Relaxed structures from a DFT study of Ga on As's site next to S on As's site in GaAs (F-43m)

They can include metastable forms and reference structures, such as a clean host or a free molecule. Learned potentials proposed many of the starting structures, and made any amorphous part.

A periodic cell (As126Ga129S, net moment 1 μB), relaxed in HSE06:
256
Lattice="-11.3671 11.3671 11.3671 11.3671 -11.3671 11.3671 11.3671 11.3671 -11.3671" pbc="T T T"
Ga 8.524 11.365 -8.525
As 7.108 7.108 -7.105
As 12.784 7.104 -7.105
As 9.948 9.948 -7.106
Ga 17.035 5.686 -5.684
Ga 8.527 8.526 -5.686
Ga 14.204 8.526 -5.684
Ga 8.526 14.204 -5.684
As 7.104 4.265 -4.26
As 4.264 7.104 -4.262
As 9.946 7.106 -4.263
As 15.626 7.106 -4.261
As 7.103 9.945 -4.266
As 7.104 15.627 -4.266
Ga 14.204 5.671 -2.853
Ga 5.673 14.208 -2.855
Ga 5.707 2.839 -2.819
Ga 2.831 5.716 -2.824
Ga 8.525 5.683 -2.845
Ga 5.683 8.527 -2.843
Ga 11.365 8.526 -2.841
Ga 2.84 11.366 -2.842
Ga 8.525 11.364 -2.846
Ga 2.849 17.05 -2.838
As 1.425 1.422 -1.423
As 7.122 1.419 -1.401
As 18.475 1.425 -1.421
As 4.259 4.268 -1.425
As 9.945 4.259 -1.423
As 15.636 4.261 -1.43
As 1.417 7.124 -1.399
As 7.103 7.104 -1.423
As 12.786 7.086 -1.44
As 4.261 9.947 -1.421
As 9.945 9.952 -1.418
As 1.42 12.788 -1.421
As 7.086 12.785 -1.442
As 4.27 15.628 -1.414
As 1.425 18.465 -1.414
Ga 0.003 0.004 -0.003
Ga 5.686 -0.001 0.002
Ga 11.368 -0.002 0
Ga 2.844 2.846 -0.002
Ga 8.535 2.841 0.01
Ga 14.211 2.84 -0.005
Ga 0 5.69 0.01
Ga 5.679 5.686 -0.002
Ga 11.367 5.679 -0.006
Ga 17.049 5.681 0.003
Ga 2.842 8.54 0.014
Ga 8.526 8.523 -0.005
Ga 14.204 8.504 -0.024
Ga 5.684 11.366 -0.004
Ga 2.841 14.209 0
Ga 8.51 14.203 -0.039
Ga -0.004 17.049 0.002
As 1.42 -1.421 1.42
As 7.107 -1.421 1.425
As -1.42 1.419 1.422
As 4.263 1.421 1.42
As 9.955 1.42 1.427
As 15.63 1.42 1.419
As 1.422 4.263 1.423
As 7.102 4.262 1.419
As 12.791 4.262 1.417
As -1.423 7.107 1.426
As 4.262 7.108 1.423
As 9.943 7.096 1.415
As 7.103 9.944 1.417
As 12.797 9.914 1.386
As 1.418 9.955 1.43
As 4.263 12.787 1.42
As 1.418 15.627 1.422
As 4.261 18.47 1.424
Ga 5.681 -2.839 2.837
Ga 11.367 -2.836 2.844
Ga 2.843 -0.001 2.839
Ga 8.526 0.005 2.843
Ga 14.209 -0.003 2.842
Ga 0.004 2.839 2.843
Ga 5.682 2.842 2.84
Ga 11.372 2.844 2.843
Ga 17.049 2.84 2.844
Ga -2.836 5.677 2.846
Ga 2.842 5.686 2.843
Ga 8.525 5.68 2.838
Ga 14.211 5.686 2.838
Ga -0.002 8.529 2.847
Ga 5.685 8.527 2.841
Ga 11.378 8.518 2.816
Ga 2.842 11.372 2.847
Ga 8.539 11.37 2.814
Ga -0.007 14.208 2.841
Ga 5.675 14.213 2.839
Ga 2.835 17.051 2.841
Ga -0.003 19.892 2.839
As 9.949 9.938 4.239
As 7.124 12.802 4.241
As 7.1 -4.257 4.279
As 4.264 -1.422 4.264
As 9.948 -1.416 4.263
As 15.62 -1.434 4.261
As 1.425 1.418 4.263
As 7.104 1.423 4.264
As 12.79 1.421 4.261
As 18.468 1.416 4.263
As -1.415 4.257 4.264
As 4.262 4.263 4.262
As 9.948 4.264 4.263
As 15.628 4.263 4.261
As -4.253 7.094 4.263
As 1.425 7.11 4.264
As 7.103 7.1 4.259
As 12.791 7.106 4.26
As -1.426 9.949 4.262
As 4.274 9.957 4.263
As 1.416 12.789 4.262
As -1.428 15.628 4.261
As 4.257 15.629 4.262
Ga 11.378 -5.669 5.711
Ga 14.199 -2.858 5.688
Ga 8.523 -2.824 5.686
Ga 0.002 0 5.683
Ga 5.681 0.005 5.684
Ga 11.369 0.005 5.685
Ga 17.044 -0.008 5.681
Ga 2.843 2.842 5.685
Ga 8.525 2.845 5.685
Ga 14.206 2.844 5.681
Ga -5.681 5.682 5.682
Ga 0.004 5.684 5.684
Ga 5.683 5.682 5.685
Ga 11.374 5.686 5.68
Ga -2.845 8.526 5.684
Ga 2.848 8.531 5.685
Ga 8.528 8.52 5.675
Ga 11.365 11.309 5.703
Ga -0.006 11.368 5.682
Ga 5.699 11.379 5.684
Ga -2.852 14.205 5.683
Ga 2.836 14.205 5.681
Ga -0.006 17.049 5.681
As 7.112 -7.087 7.098
As 12.794 -7.082 7.129
As 9.928 -4.264 7.101
As 1.421 -1.42 7.106
As 7.101 -1.415 7.107
As 12.786 -1.423 7.102
As -1.42 1.419 7.104
As 4.261 1.422 7.108
As 9.947 1.424 7.104
As 15.621 1.418 7.097
As 1.423 4.263 7.105
As 7.101 4.263 7.108
As 12.79 4.264 7.107
As -7.1 7.098 7.107
As -1.42 7.107 7.1
As 4.266 7.106 7.105
As 9.951 7.107 7.101
As -4.265 9.946 7.103
As 1.422 9.951 7.1
As 7.115 9.951 7.098
As -7.071 12.806 7.139
As -1.427 12.784 7.106
As 4.265 12.789 7.101
As 1.416 15.622 7.097
Ga 11.379 -8.503 8.538
Ga 8.525 -5.68 8.543
Ga 5.681 -2.838 8.527
Ga 11.371 -2.842 8.526
Ga 2.84 0 8.531
Ga 8.525 0.006 8.527
Ga 0.004 2.838 8.525
Ga 5.677 2.844 8.534
Ga 11.367 2.845 8.527
Ga -2.841 5.684 8.516
Ga 2.845 5.68 8.529
Ga 8.526 5.686 8.524
Ga -5.682 8.526 8.525
Ga 0 8.529 8.519
Ga 5.688 8.527 8.524
Ga 11.373 8.518 8.53
Ga -8.502 11.379 8.525
Ga -2.845 11.36 8.53
Ga 2.843 11.365 8.525
Ga 8.528 11.384 8.513
Ga -0.005 14.204 8.523
Ga 5.689 14.204 8.519
As 4.263 -1.422 9.946
As 9.944 -1.423 9.942
As 7.102 1.421 9.947
As -1.423 4.266 9.935
As 9.943 4.263 9.947
As -4.26 7.102 9.946
As 1.422 7.113 9.936
As 7.104 7.104 9.945
As 4.264 9.945 9.945
As 9.951 9.958 9.933
As 1.421 12.786 9.944
As 9.944 -7.102 9.958
As 7.101 -4.259 9.95
As 1.419 1.421 9.952
As 4.25 4.256 9.961
As -7.101 9.943 9.952
As -1.42 9.938 9.953
Ga 0.01 5.682 11.348
Ga 8.525 -8.524 11.376
Ga 8.524 -2.837 11.372
Ga 0.001 0.002 11.381
Ga 5.673 0.009 11.375
Ga 11.364 0.001 11.367
Ga 2.83 2.83 11.399
Ga 8.517 2.844 11.37
Ga -5.677 5.69 11.374
Ga 5.681 5.679 11.369
Ga -8.524 8.526 11.368
Ga -2.846 8.517 11.375
Ga 2.845 8.518 11.368
Ga 8.525 8.531 11.359
Ga 5.684 11.365 11.366
As 7.104 -7.106 12.792
As 4.264 -4.263 12.784
As 7.1 -1.421 12.787
As 4.239 1.391 12.808
As 9.94 1.42 12.786
As -1.455 1.454 12.761
As -4.25 4.251 12.794
As 1.377 4.267 12.794
As 7.091 4.255 12.795
As -1.407 7.091 12.796
As 4.256 7.094 12.793
As 9.942 7.106 12.784
As 1.423 9.943 12.786
As 7.103 9.945 12.786
Ga 5.692 -2.852 14.214
Ga 8.515 0.002 14.211
Ga 5.652 2.833 14.215
Ga 2.845 5.644 14.207
Ga -2.868 5.711 14.205
Ga 8.517 5.681 14.204
Ga 5.681 8.517 14.206
Ga 2.759 -0.023 14.251
Ga 0.002 2.78 14.252
As 4.273 -1.433 15.61
As 7.093 1.419 15.631
Ga 1.457 1.474 15.636
S -1.476 4.321 15.64
As 1.409 7.083 15.612
As 4.252 4.25 15.661
Ga 2.865 -2.844 17.038
Ga 5.683 5.68 17.042
Ga 5.666 -0.002 17.052
Ga -2.85 2.849 17.053
Ga 2.81 2.801 17.093
As -1.39 1.449 18.45
As 1.448 -1.435 18.484

A periodic cell (As126Ga129S, charge -1), relaxed in HSE06:
256
Lattice="-11.3671 11.3671 11.3671 11.3671 -11.3671 11.3671 11.3671 11.3671 -11.3671" pbc="T T T"
Ga 8.525 11.368 -8.527
As 7.121 7.119 -7.106
As 12.786 7.104 -7.105
As 9.953 9.953 -7.107
Ga 17.037 5.684 -5.679
Ga 8.534 8.533 -5.687
Ga 14.204 8.527 -5.683
Ga 8.525 14.205 -5.682
As 7.102 4.263 -4.26
As 4.263 7.097 -4.263
As 9.946 7.106 -4.263
As 15.625 7.106 -4.26
As 7.103 9.944 -4.265
As 7.103 15.629 -4.266
Ga 5.676 14.207 -2.851
Ga 8.523 5.68 -2.846
Ga 14.202 5.674 -2.849
Ga 5.679 8.522 -2.845
Ga 11.364 8.526 -2.839
Ga 2.841 11.364 -2.843
Ga 8.526 11.362 -2.842
Ga 2.851 17.056 -2.836
As 7.12 1.418 -1.404
As 12.788 1.42 -1.422
As 18.458 1.424 -1.404
As 4.256 4.264 -1.432
As 9.946 4.261 -1.421
As 15.633 4.264 -1.426
As 1.418 7.118 -1.404
As 7.102 7.103 -1.423
As 12.787 7.091 -1.435
As 4.262 9.946 -1.42
As 9.947 9.951 -1.417
As 1.422 12.788 -1.422
As 7.089 12.785 -1.437
As 4.273 15.629 -1.412
As 1.423 18.456 -1.404
Ga 11.368 -0.003 0.001
Ga 17.041 0.002 0.009
Ga 2.839 2.84 -0.012
Ga 8.533 2.839 0.008
Ga 14.208 2.844 0
Ga -0.003 5.686 0.006
Ga 5.675 5.681 -0.008
Ga 11.363 5.685 -0.002
Ga 17.045 5.687 0.008
Ga 2.84 8.535 0.009
Ga 8.526 8.523 -0.002
Ga 14.193 8.518 -0.009
Ga 5.687 11.362 -0.001
Ga 2.845 14.208 0.001
Ga 8.523 14.19 -0.024
Ga 0.002 17.043 0.008
As 7.107 -1.423 1.424
As 18.47 -1.42 1.421
As -1.419 1.42 1.419
As 4.262 1.42 1.416
As 9.954 1.421 1.427
As 15.622 1.422 1.428
As 1.422 4.261 1.419
As 7.101 4.262 1.417
As 12.79 4.267 1.42
As -1.422 7.106 1.426
As 4.261 7.106 1.421
As 9.947 7.105 1.421
As 7.107 9.947 1.421
As 1.42 9.953 1.428
As 4.267 12.787 1.421
As 1.421 15.621 1.427
Ga 11.369 -2.843 2.846
Ga 2.844 -0.002 2.836
Ga 8.526 0.002 2.843
Ga 14.205 -0.003 2.846
Ga 0.003 2.839 2.84
Ga 5.681 2.841 2.837
Ga 11.371 2.847 2.844
Ga 17.047 2.844 2.847
Ga -2.839 5.68 2.848
Ga 2.84 5.683 2.84
Ga 8.523 5.685 2.836
Ga 14.205 5.697 2.844
Ga -0.003 8.529 2.847
Ga 5.688 8.524 2.839
Ga 11.366 8.546 2.836
Ga 2.845 11.37 2.846
Ga 8.561 11.353 2.832
Ga -0.006 14.204 2.844
Ga 5.684 14.206 2.846
Ga 2.839 17.049 2.843
Ga 0.001 19.894 2.837
As 7.134 12.799 4.245
As 7.103 -4.261 4.28
As 4.265 -1.423 4.263
As 9.948 -1.419 4.263
As 15.619 -1.435 4.263
As 1.424 1.417 4.261
As 7.104 1.423 4.262
As 12.789 1.423 4.263
As 18.467 1.417 4.263
As -1.416 4.257 4.264
As 4.256 4.256 4.26
As 9.949 4.268 4.262
As 15.627 4.268 4.263
As -4.257 7.098 4.263
As 1.425 7.109 4.263
As 7.09 7.088 4.261
As 12.789 7.118 4.263
As -1.427 9.948 4.263
As 9.934 9.927 4.283
As 4.277 9.957 4.263
As 1.419 12.787 4.263
As -1.427 15.627 4.262
As 4.261 15.627 4.263
Ga 11.375 -5.687 5.71
Ga 14.198 -2.865 5.687
Ga 8.524 -2.829 5.688
Ga 0.003 0.001 5.684
Ga 5.682 0.004 5.684
Ga 11.371 0.003 5.683
Ga 17.043 -0.009 5.682
Ga 2.84 2.838 5.684
Ga 8.527 2.847 5.681
Ga 14.207 2.847 5.682
Ga -5.684 5.689 5.686
Ga 0.004 5.684 5.685
Ga 5.676 5.675 5.68
Ga 11.372 5.697 5.682
Ga -2.847 8.526 5.686
Ga 2.85 8.532 5.682
Ga 8.517 8.511 5.668
Ga -0.006 11.369 5.682
Ga 5.707 11.377 5.687
Ga -2.855 14.203 5.682
Ga 2.839 14.204 5.683
Ga 8.529 14.201 5.71
Ga -0.006 17.048 5.681
Ga -5.67 17.059 5.668
As 7.11 -7.089 7.101
As 9.93 -4.269 7.101
As 1.421 -1.419 7.108
As 7.103 -1.417 7.107
As 12.786 -1.426 7.101
As -1.42 1.42 7.106
As 4.261 1.421 7.108
As 9.953 1.425 7.098
As 15.622 1.419 7.098
As 1.422 4.261 7.106
As 7.103 4.263 7.104
As 12.792 4.269 7.107
As -1.42 7.106 7.101
As 4.264 7.105 7.102
As 9.945 7.107 7.107
As -4.267 9.948 7.102
As 7.111 9.945 7.104
As 12.766 9.929 7.122
As 1.423 9.953 7.098
As -7.088 12.81 7.122
As -1.428 12.783 7.107
As 4.268 12.789 7.101
As 9.951 12.776 7.106
As 1.416 15.622 7.098
Ga 8.524 -5.683 8.545
Ga 14.184 -5.67 8.527
Ga 5.679 -2.837 8.53
Ga 11.37 -2.846 8.526
Ga 2.841 0.001 8.535
Ga 8.534 0.006 8.519
Ga 0.005 2.836 8.53
Ga 5.683 2.844 8.528
Ga 11.371 2.848 8.524
Ga -2.839 5.68 8.521
Ga 2.846 5.683 8.525
Ga 8.529 5.686 8.521
Ga -5.684 8.526 8.525
Ga 0.002 8.532 8.516
Ga 5.687 8.529 8.522
Ga 11.382 8.514 8.536
Ga -2.847 11.357 8.531
Ga 2.845 11.368 8.525
Ga 8.511 11.392 8.527
Ga -5.672 14.194 8.536
Ga -0.006 14.204 8.524
Ga 5.688 14.206 8.526
As 4.263 -1.422 9.95
As 9.945 -1.425 9.941
As 7.118 1.422 9.933
As -1.422 4.263 9.94
As 9.948 4.263 9.946
As -4.259 7.101 9.947
As 1.423 7.119 9.93
As 7.106 7.106 9.944
As -7.106 9.948 9.944
As 4.263 9.947 9.947
As 9.944 9.953 9.935
As 9.948 -7.106 9.952
As 7.1 -4.259 9.952
As 1.421 1.421 9.956
As 4.258 4.262 9.95
As -1.42 9.936 9.955
Ga 0.018 5.686 11.343
Ga 8.522 -8.522 11.373
Ga 8.522 -2.836 11.375
Ga 0.003 -0.003 11.39
Ga 5.691 0.016 11.358
Ga 11.365 0 11.367
Ga 2.844 2.838 11.39
Ga 8.524 2.845 11.365
Ga -5.669 5.685 11.38
Ga 5.686 5.683 11.365
Ga -8.521 8.525 11.363
Ga -2.843 8.511 11.38
Ga 2.846 8.521 11.366
Ga 8.528 8.534 11.359
Ga -5.684 11.362 11.363
As 7.103 -7.103 12.793
As 4.262 -4.256 12.787
As 1.44 -1.433 12.775
As 7.098 -1.42 12.787
As -1.439 1.45 12.776
As 4.274 1.401 12.775
As 9.941 1.418 12.787
As -4.243 4.247 12.8
As 1.392 4.28 12.776
As 7.104 4.261 12.788
As -7.103 7.102 12.791
As -1.406 7.084 12.8
As 4.262 7.102 12.788
As 9.946 7.107 12.784
As -9.945 9.947 12.783
As 1.422 9.942 12.788
Ga 5.679 -2.838 14.227
Ga 8.512 0.003 14.211
Ga 2.773 0.068 14.24
Ga 0.084 2.758 14.245
Ga 5.663 2.843 14.203
Ga 2.855 5.648 14.2
Ga -2.854 5.695 14.223
Ga 8.524 5.685 14.203
Ga -5.683 8.524 14.206
Ga 5.685 8.521 14.206
As 4.255 -1.413 15.603
As 7.091 1.42 15.63
As 1.409 7.075 15.613
Ga 1.423 1.418 15.684
S -1.471 4.313 15.652
As 4.282 4.275 15.65
Ga 0.042 0.019 17.008
Ga 2.822 2.8 17.008
Ga 2.844 -2.813 17.051
Ga 5.654 -0.002 17.051
As 4.261 -4.258 18.469
As 1.433 4.258 18.473
Ga 2.844 -0.003 19.865
Ga -0.004 2.845 19.882
As 1.422 1.419 21.302
Ga 0.001 0.003 22.722

A periodic cell (As126Ga129S, charge +1, net moment 2 μB), relaxed in DD-r2SCAN (8.6% exact exchange):
256
Lattice="-11.3151 11.3151 11.3151 11.3151 -11.3151 11.3151 11.3151 11.3151 -11.3151" pbc="T T T"
Ga 11.304 11.315 -11.305
As 12.725 9.902 -9.897
Ga 11.309 8.489 -8.483
As 12.725 7.075 -7.07
As 9.895 9.905 -7.067
As 7.073 12.753 -7.023
Ga 11.304 5.667 -5.657
Ga 8.46 8.51 -5.659
Ga 14.141 8.486 -5.657
As 7.067 15.555 -4.251
As 7.073 4.241 -4.242
As 12.723 4.25 -4.244
As 4.257 7.065 -4.24
As 9.883 7.086 -4.247
As 7.073 9.949 -4.219
As 12.728 9.899 -4.243
S 4.24 12.797 -4.175
Ga 5.659 2.827 -2.828
Ga 11.313 2.832 -2.831
Ga 16.974 2.829 -2.83
Ga 2.826 5.648 -2.823
Ga 8.485 5.66 -2.831
Ga 14.14 5.66 -2.831
Ga 5.677 8.494 -2.839
Ga 11.311 8.486 -2.831
Ga 2.821 11.314 -2.806
Ga 8.515 11.317 -2.815
Ga 5.676 14.188 -2.784
Ga 2.829 16.992 -2.824
As 1.408 1.413 -1.408
As 7.075 1.415 -1.41
As 18.388 1.415 -1.416
As 4.246 4.239 -1.41
As 9.901 4.244 -1.413
As 15.561 4.247 -1.418
As 1.419 7.074 -1.415
As 7.072 7.073 -1.414
As 12.727 7.072 -1.414
As 4.264 9.915 -1.425
As 9.912 9.899 -1.401
As 1.42 12.748 -1.418
As 7.067 12.721 -1.417
As 4.226 15.569 -1.403
As 1.409 18.393 -1.409
Ga 5.657 0.003 0.002
Ga 2.825 2.827 0.003
Ga 8.49 2.832 0.004
Ga 14.141 2.834 -0.009
Ga 19.8 2.826 0.003
Ga -0.002 5.657 0.003
Ga 5.658 5.659 0
Ga 11.313 5.66 0
Ga 2.826 8.497 -0.006
Ga 8.487 8.486 0.001
Ga 14.142 8.482 0.005
Ga 0.005 11.31 -0.001
Ga 5.659 11.321 0.016
Ga 2.829 14.148 0.02
Ga -0.004 16.975 0.003
As 7.072 -1.413 1.416
As 18.37 -1.421 1.427
As 4.242 1.415 1.416
As 9.91 1.413 1.423
As 15.572 1.418 1.408
As 21.198 1.41 1.429
As 1.412 4.243 1.415
As 7.072 4.244 1.416
As 12.734 4.242 1.417
As -1.414 7.074 1.415
As 4.243 7.08 1.407
As 9.901 7.072 1.417
As 15.558 7.064 1.423
As 1.417 9.903 1.416
As 7.073 9.899 1.417
As -1.409 12.73 1.41
As 4.242 12.732 1.424
As 9.892 12.726 1.409
As 1.409 15.563 1.421
As 7.068 15.559 1.419
As -1.419 18.39 1.418
Ga 5.658 -2.828 2.83
Ga 2.826 0 2.829
Ga 8.484 0.002 2.83
Ga 14.109 0 2.757
Ga -0.004 2.826 2.829
Ga 5.655 2.83 2.829
Ga 11.322 2.837 2.834
Ga 16.992 2.818 2.837
Ga -2.828 5.658 2.829
Ga 2.827 5.662 2.825
Ga 8.486 5.659 2.827
Ga 14.141 5.651 2.84
Ga 0 8.487 2.83
Ga 5.656 8.486 2.83
Ga 11.315 8.487 2.829
Ga -2.826 11.314 2.827
Ga 2.827 11.316 2.836
Ga 8.485 11.315 2.831
Ga -0.003 14.145 2.832
Ga 5.657 14.147 2.838
Ga 2.827 16.976 2.835
Ga 19.775 -0.002 2.853
As 7.072 -4.242 4.245
As 18.37 -4.231 4.237
As 4.241 -1.417 4.241
As 9.899 -1.416 4.242
As 1.413 1.414 4.242
As 7.069 1.414 4.243
As 4.242 4.246 4.239
As 9.901 4.242 4.248
As -1.403 4.257 4.242
As -4.242 7.074 4.242
As 1.418 7.078 4.242
As 7.073 7.071 4.244
As 12.732 7.073 4.246
As -1.414 9.901 4.243
As 4.244 9.901 4.245
As 9.901 9.9 4.244
As -4.241 12.729 4.242
As 1.412 12.732 4.247
As 7.069 12.727 4.245
As -1.419 15.561 4.245
As 4.241 15.561 4.247
Ga 15.563 -1.38 4.278
As 12.752 1.393 4.26
As 15.579 4.232 4.258
Ga 5.657 -5.656 5.661
Ga 14.11 -2.901 5.658
Ga 8.484 -2.828 5.66
Ga 0.001 0 5.658
Ga 5.655 -0.004 5.654
Ga 11.302 0 5.658
Ga 16.917 0.016 5.673
Ga -2.8 2.842 5.66
Ga 2.828 2.828 5.653
Ga 8.48 2.829 5.656
Ga 14.136 2.851 5.657
Ga -5.656 5.673 5.664
Ga 0.008 5.665 5.659
Ga 5.656 5.657 5.656
Ga 11.32 5.656 5.653
Ga -2.83 8.488 5.658
Ga 2.83 8.488 5.66
Ga 8.489 8.484 5.657
Ga -5.658 11.318 5.657
Ga -0.001 11.315 5.659
Ga 5.657 11.314 5.661
Ga -2.829 14.143 5.657
Ga 2.826 14.147 5.66
Ga 8.481 14.139 5.662
Ga -5.651 16.966 5.65
As 7.075 -7.068 7.073
As 4.242 -4.242 7.073
As 9.91 -4.235 7.071
As 7.069 -1.415 7.072
As 12.753 -1.398 7.051
As -1.403 1.42 7.078
As 4.24 1.408 7.066
As 9.895 1.415 7.073
As 1.417 4.243 7.068
As 7.07 4.243 7.071
As 12.735 4.239 7.091
As -7.073 7.081 7.075
As -1.423 7.066 7.069
As 4.244 7.072 7.071
As 9.906 7.067 7.073
As -4.246 9.902 7.07
As 1.412 9.899 7.072
As 7.074 9.899 7.072
As -7.073 12.729 7.074
As -1.414 12.73 7.073
As 4.242 12.731 7.072
Ga 11.313 -8.489 8.491
Ga 8.49 -5.654 8.49
Ga 5.655 -2.829 8.488
Ga 11.322 -2.824 8.495
Ga 2.828 -0.005 8.486
Ga 8.48 -0.002 8.487
Ga 0.01 2.831 8.489
Ga 5.656 2.819 8.477
Ga 11.299 2.83 8.488
Ga -2.833 5.657 8.496
Ga 2.83 5.654 8.481
Ga 8.484 5.658 8.483
Ga -5.658 8.495 8.49
Ga -0.006 8.482 8.482
Ga 5.658 8.485 8.484
Ga 11.312 8.489 8.488
Ga -8.489 11.317 8.49
Ga -2.834 11.319 8.482
Ga 2.829 11.313 8.484
Ga 8.486 11.314 8.486
As 9.901 -7.071 9.903
As 7.072 -4.242 9.902
As 4.242 -1.419 9.904
As 9.901 -1.41 9.9
As 1.417 1.41 9.901
As 7.07 1.413 9.901
As -1.415 4.241 9.899
As 4.24 4.229 9.887
As 9.896 4.246 9.904
As -4.247 7.076 9.902
As 1.407 7.064 9.889
As 7.071 7.071 9.9
As -7.074 9.904 9.904
As -1.425 9.897 9.891
As 4.242 9.899 9.898
As 9.896 9.902 9.904
As 1.415 12.729 9.898
Ga 5.658 -5.658 11.317
Ga 8.486 -2.831 11.317
Ga 0.008 0 11.323
Ga 5.656 -0.002 11.315
Ga -2.833 2.838 11.315
Ga 2.83 2.823 11.312
Ga 8.484 2.825 11.316
Ga 5.66 5.634 11.292
Ga -5.652 5.666 11.324
Ga -0.001 5.656 11.314
Ga -8.488 8.492 11.319
Ga -2.831 8.488 11.317
Ga 2.827 8.472 11.297
Ga 8.48 8.485 11.318
Ga -0.016 11.32 11.295
Ga 5.664 11.307 11.309
As 7.072 -7.072 12.731
As 1.418 -1.416 12.736
As 7.073 -1.414 12.729
As 4.244 1.413 12.73
As 1.407 4.231 12.722
As 7.071 4.242 12.729
As 4.234 7.037 12.695
As -7.075 7.073 12.731
As -1.42 7.068 12.726
As 1.392 9.883 12.7
Ga 5.656 -2.828 14.144
Ga 2.83 0.001 14.146
Ga -0.006 2.824 14.14
Ga 5.658 2.826 14.143
Ga 2.827 5.639 14.13
Ga -2.831 5.659 14.146
Ga 8.48 5.66 14.143
Ga -0.01 8.481 14.139
Ga 5.592 8.463 14.121
As 1.392 7.042 15.541
As 4.244 -1.413 15.559
As 1.412 1.414 15.557
As -1.425 4.233 15.555
As 4.242 4.24 15.557
Ga 2.827 -2.822 16.974
Ga -0.001 0.001 16.973
Ga 2.829 2.826 16.971
Ga -0.016 5.637 16.978
As 1.412 -1.411 18.39
As -1.414 1.415 18.388
As 1.415 4.24 18.387
